extra Co atom in ordinary-density amorphous SiO2 built by bond switching, averaged over the lowest-energy site in each cell
functional: r2SCAN meta-GGA
remark: not checked against measurements; the glass is a bond-switching model; charge or spin leaves the guest in some cells; inside a band
(2+/3+) thermodynamic transition level above the valence band edge: -1.47 eV

ordered Hf0.5Zr0.5O2 (Cmmm, #65), Co substituting for Hf (Co_Hf)
functional: DD-RSH-CAM
remark: less sure for a partly filled d or f shell; the carriers may be the host's own; a charge may not be stable; this method missed its lab check
(1+/3+) thermodynamic transition level above the valence band edge: 1.34 eV
(1+/3+) thermodynamic transition level below the conduction band edge: 5.18 eV

ordered In0.5Al0.5P (P-4m2, #115), Cr at an interstitial site (Cr_i)
functional: HSE06 hybrid DFT
remark: a lower state may be missing; a less sure level; may be too deep; less sure for a partly filled d or f shell; this method missed its lab check
(0/1+) thermodynamic transition level above the valence band edge: 2.24 eV
(0/1+) thermodynamic transition level below the conduction band edge: 0.03 eV

ordered Ga0.25Al0.75P (P-43m, #215), O substituting for P (O_P), ordered alloy
functional: HSE06 hybrid DFT
remark: a charge may not be stable; this method missed its lab check
(0/1+) thermodynamic transition level above the valence band edge: 1.65 eV
(0/1+) thermodynamic transition level below the conduction band edge: 0.66 eV
(1-/0) thermodynamic transition level above the valence band edge: 1.79 eV
(1-/0) thermodynamic transition level below the conduction band edge: 0.52 eV

zinc-blende GaP (F-43m), Cd on Ga's site next to Zn on Ga's site, in its lowest form at each charge
functional: r2SCAN meta-GGA
remark: not checked against measurements
(1-/0) thermodynamic transition level above the valence band edge: 0.05 eV
pressure dependence of the (0/-1) level above E_V, d(E_T − E_V)/dP: 1 meV/GPa
pressure coefficient of the (0/-1) transition level relative to the conduction band, as depth below the CBM: -20 meV/GPa

zinc-blende GaAs (F-43m), vacancy of As next to interstitial H, net spin 1 μB at charge +1 and 0 μB at charge 0
functional: HSE06 hybrid DFT
remark: one charge is never the lowest (negative U)
(0/1+) thermodynamic transition level above the valence band edge: 0.30 eV
(0/1+) thermodynamic transition level below the conduction band edge: 1.05 eV

Si2CN4 (Aea2, #41), Pt substituting for Si (Pt_Si)
functional: r²SCAN with HSE06 band edges
remark: spin-orbit coupling matters here, and is left out; less sure for a partly filled d or f shell; an unsure finite-size correction; the carriers may be the host's own; a charge may not be stable; the host's gap may be too narrow
(3-/2-) thermodynamic transition level above the valence band edge: 4.59 eV
(3-/2-) thermodynamic transition level below the conduction band edge: 1.19 eV
(4-/3-) thermodynamic transition level above the valence band edge: 5.39 eV
(4-/3-) thermodynamic transition level below the conduction band edge: 0.38 eV

4H-SiC, P-vacancy pair (P_Si–V_Si), Si_h–Si_k site pair, M(q = -2) = 1 μ_B, M(q = -3) = 0 μ_B
functional: HISS
remark: this method missed its lab check
(3-/2-) thermodynamic transition level above the valence band edge: 3.11 eV
(3-/2-) thermodynamic transition level below the conduction band edge: 0.57 eV

wurtzite GaN (P63mc), As on N's site next to interstitial N, net spin 1 μB at charge 0 and 0 μB at charge -1
functional: DD-r²SCAN
remark: the pair isn't bound at some charges
(1-/0) thermodynamic transition level above the valence band edge: 3.03 eV
(1-/0) thermodynamic transition level below the conduction band edge: 0.66 eV

ordered Ga0.875Al0.125As (F-43m, #216), Cu at an interstitial site (Cu_i), ordered alloy
functional: r²SCAN with HSE06 band edges
remark: a lower state may be missing; spin-orbit coupling matters here, and is left out; less sure for a partly filled d or f shell; a charge may not be stable; the guest may have taken a host atom's site
(1-/1+) thermodynamic transition level above the valence band edge: 1.45 eV
(1-/1+) thermodynamic transition level below the conduction band edge: 0.04 eV

2H-MoTe2 (P63/mmc, #194), Pt substituting for Mo (Pt_Mo)
functional: r²SCAN+rVV10 with HSE06 band edges
remark: spin-orbit coupling matters here, and is left out; less sure for a partly filled d or f shell; a charge may not be stable
(1+/2+) thermodynamic transition level above the valence band edge: 0.07 eV
(1+/2+) thermodynamic transition level below the conduction band edge: 1.12 eV
(2-/1-) thermodynamic transition level above the valence band edge: 1.06 eV
(2-/1-) thermodynamic transition level below the conduction band edge: 0.13 eV

PbZrO3 (Pbam), interstitial Mn
functional: r²SCAN with HSE06 band edges
remark: a lower state may be missing; less sure for a partly filled d or f shell; a charge may not be stable; an unsure finite-size correction; the host's gap is unsure
(5-/4-) thermodynamic transition level above the valence band edge: 3.78 eV
(5-/4-) thermodynamic transition level below the conduction band edge: 0.08 eV

alpha-TeO2 (P41212), interstitial Pd
functional: r²SCAN with HSE06 band edges
remark: a lower state may be missing; less sure for a partly filled d or f shell; an unsure finite-size correction; a charge may not be stable; the host's gap may be too narrow
(3+/4+) thermodynamic transition level above the valence band edge: 0.51 eV
(3+/4+) thermodynamic transition level below the conduction band edge: 3.66 eV
(2+/3+) thermodynamic transition level above the valence band edge: 0.56 eV
(2+/3+) thermodynamic transition level below the conduction band edge: 3.60 eV

cubic BAs, As-Si pair (As_B–Si_B), ground-state structure at each charge state q
functional: r2SCAN meta-GGA
remark: the pair may not be bound; not checked against measurements
(0/1+) thermodynamic transition level above the valence band edge: 1.07 eV
pressure dependence of the (+1/0) level above E_V, d(E_T − E_V)/dP: -13 meV/GPa
pressure coefficient of the (+1/0) transition level relative to the conduction band, as depth below the CBM: 6 meV/GPa

CO on S's site in free-standing monolayer 1T-HfS2
functional: HSE06 hybrid DFT
remark: the same atoms are lower as another defect; one charge is never the lowest in HSE06 (negative U); such values missed their lab check
(0/1+) thermodynamic transition level above the valence band edge: 0.96 eV
(0/1+) thermodynamic transition level below the conduction band edge: 1.22 eV
ε(+1/0) − E_vac: -6.10 eV

cubic diamond (C), Ge-Mg pair (Ge_C–Mg_C), μ_tot(q = -1) = 1 μB, μ_tot(q = -2) = 0 μB
functional: HSE06 hybrid DFT
remark: it has rearranged away from the named sites; the pair isn't bound at some charges
(2-/1-) thermodynamic transition level above the valence band edge: 4.89 eV
(2-/1-) thermodynamic transition level below the conduction band edge: 0.41 eV

bixbyite In2O3, Se substituting for O (Se_O), spin state with total moment 1 μB for defect charge +3 and 0 μB for defect charge +2, metastable form of the defect at charge +3
functional: HISS
remark: it has rearranged away from the named sites; one charge is never the lowest (negative U); the host itself traps this carrier about as well; this method missed its lab check
(2+/3+) thermodynamic transition level above the valence band edge: 0.35 eV
(2+/3+) thermodynamic transition level below the conduction band edge: 3.20 eV

alpha-Al2O3 (R-3c, #167), Ag substituting for Al (Ag_Al), μ_tot(q = -1) = 1 μB, μ_tot(q = -2) = 0 μB
functional: DD-r²SCAN
(2-/1-) thermodynamic transition level above the valence band edge: 4.67 eV
(2-/1-) thermodynamic transition level below the conduction band edge: 5.48 eV

ordered AlSb0.125As0.875 (F-43m, #216), Mo substituting for Al (Mo_Al), ordered alloy, 16e, local environment 3As+1Sb, average bond 2.49 Å
functional: DD-RSH-CAM
remark: less sure for a partly filled d or f shell
(0/1+) thermodynamic transition level above the valence band edge: 0.95 eV
(0/1+) thermodynamic transition level below the conduction band edge: 0.84 eV
(1-/0) thermodynamic transition level above the valence band edge: 1.66 eV
(1-/0) thermodynamic transition level below the conduction band edge: 0.12 eV

Ga3AlP4 (P-43m), interstitial Co, an ordered alloy
functional: r²SCAN with HSE06 band edges
remark: a lower state may be missing; less sure for a partly filled d or f shell
(0/1+) thermodynamic transition level above the valence band edge: 1.52 eV
(0/1+) thermodynamic transition level below the conduction band edge: 0.77 eV
(1-/0) thermodynamic transition level above the valence band edge: 1.84 eV
(1-/0) thermodynamic transition level below the conduction band edge: 0.45 eV

rutile TiO2 (P42/mnm, #136), Cu substituting for Ti (Cu_Ti)
functional: DD-RSH-CAM
remark: less sure for a partly filled d or f shell; this method missed its lab check
(1-/1+) thermodynamic transition level above the valence band edge: 1.00 eV
(1-/1+) thermodynamic transition level below the conduction band edge: 3.11 eV

MgO, Nb substituting for Mg (Nb_Mg), μ_tot(q = +3) = 0 μB, μ_tot(q = +2) = 1 μB
functional: HISS
remark: this method missed its lab check
(2+/3+) thermodynamic transition level above the valence band edge: 3.04 eV
(2+/3+) thermodynamic transition level below the conduction band edge: 4.77 eV

F on Se's site in free-standing monolayer SnSe (puckered)
functional: r²SCAN+rVV10+SOC
remark: an unsure charge correction; such values missed their lab check
(2-/1-) thermodynamic transition level above the valence band edge: 1.52 eV
(2-/1-) thermodynamic transition level below the conduction band edge: -0.22 eV
ε(-1/-2) − E_vac: -3.12 eV

β-Si3N4 (P63/m, #176), Mg-P pair (Mg_Si–P_Si), ground-state structure at each charge state q
functional: r2SCAN meta-GGA
remark: one charge would lose its carrier to a band; not checked against measurements
(0/1+) thermodynamic transition level above the valence band edge: -0.13 eV
pressure dependence of the (+1/0) level above E_V, d(E_T − E_V)/dP: 0 meV/GPa
pressure coefficient of the (+1/0) transition level relative to the conduction band, as depth below the CBM: 15 meV/GPa